DFT results

crystal & symmetry & system & method & result \\
\hline
monoclinic HfTi₂S₆ & C2/m, monoclinic & - & r2SCAN0 & median photon energy of the optical transitions 5.052 eV \\
orthorhombic CsH₂I & Pmmn, orthorhombic & - & r2SCAN meta-GGA & median photon energy of the optical transitions 7.985 eV \\
orthorhombic ScInCrO₆ & Fmm2, orthorhombic & - & HSE06 hybrid DFT & median photon energy of the optical transitions 6.930 eV \\
rhombohedral ordered OsSi₀.₇₅Ge₀.₂₅ & R3, rhombohedral & - & G0W0+BSE & median photon energy of the optical transitions 3.402 eV \\
tetragonal Lu₂NbVO₈ & I4̄m2, tetragonal & - & DD-RSH-CAM & median photon energy of the optical transitions 11.42 eV \\
monoclinic ordered GeMgSeS₀.₅Te₀.₅ & Cm, monoclinic & - & B3LYP & median photon energy of the optical transitions 4.279 eV \\
monoclinic ordered Hf₀.₂₅Ti₀.₂₅Zr₀.₅S₂ & C2, monoclinic & - & rev-vdW-DF2 & median photon energy of the optical transitions 2.671 eV; mixing enthalpy with respect to C2/c HfZrS₄ and C2/c TiZrS₄ 4.019 meV/atom \\
SnSeO5 & C2/c & - & B3PW91 & median photon energy of the optical transitions 11.27 eV \\
orthorhombic ordered Ba₀.₅Sr₀.₅LaCuS₃ & Amm2, orthorhombic & - & r2SCAN meta-GGA & median photon energy of the optical transitions 5.992 eV \\
rhombohedral Ge₆AsNO₈F₆ & R3, rhombohedral & - & HSEsol & median photon energy of the optical transitions 8.263 eV \\
wurtzite beryllium selenide & - & - & DFT (PBEsol) & median photon energy of the optical transitions 6.376 eV \\
MgGeP2 & Fdd2 & - & DFT (PBEsol) & median photon energy of the optical transitions 4.089 eV \\
rhombohedral Rh₄Bi₃PS₄ & R3, rhombohedral & - & HSE06 hybrid DFT & median photon energy of the optical transitions 3.320 eV; mixing enthalpy with respect to P213 RhBiS and P213 RhPS 76.90 meV/atom \\
tetragonal SiS2 & I-42d & W substituting for Si, 1 in 8 & r2SCAN meta-GGA & median photon energy of the optical transitions 6.219 eV \\
monoclinic Al₄C₃ (aluminum carbide) & C2/m, monoclinic & - & r2SCAN meta-GGA & median photon energy of the optical transitions 6.339 eV \\
cubic RbMgBO₃ & P2₁3, cubic & neutral O vacancy, simulation box of 24 atoms & r2SCAN meta-GGA & median photon energy of the optical transitions 11.62 eV \\
Ga2Al3P5 & Cm & - & DFT-LDA & median photon energy of the optical transitions 4.527 eV \\
orthorhombic ordered Rb₀.₅Cs₀.₅Au₂P & F222, orthorhombic & - & HSE06 hybrid DFT & median photon energy of the optical transitions 3.561 eV \\
orthorhombic CsHg₂TlTe₄ & I222, orthorhombic & - & r2SCAN meta-GGA & median photon energy of the optical transitions 3.573 eV \\
tetragonal ordered MgTe₀.₅Se₀.₅ & P4/mmm, tetragonal & - & r2SCAN meta-GGA & median photon energy of the optical transitions 5.501 eV; mixing enthalpy with respect to Fm3̄m MgSe and Fm3̄m MgTe 58.31 meV/atom \\
monoclinic CuAgZnZrSe₄ & C2, monoclinic & - & DFT (PBEsol) & median photon energy of the optical transitions 3.468 eV; mixing enthalpy with respect to Fmm2 Cu₂ZnZrSe₄ and Fmm2 Ag₂ZnZrSe₄ -1.503 meV/atom \\
monoclinic HfTeSCl₂ & Cm, monoclinic & - & HSE06+D3(BJ) & median photon energy of the optical transitions 5.322 eV \\
triclinic ordered Mg₀.₈Zn₀.₂S₀.₂Te₀.₄Se₀.₄ & P1, triclinic & - & r2SCAN meta-GGA & median photon energy of the optical transitions 6.083 eV; mixing enthalpy with respect to P1 Mg₄ZnSSe₄ and P1 Mg₄ZnSTe₄ 15.28 meV/atom \\
monoclinic GaAlInN₃ & Cc, monoclinic & - & HSE06 hybrid DFT & median photon energy of the optical transitions 8.344 eV \\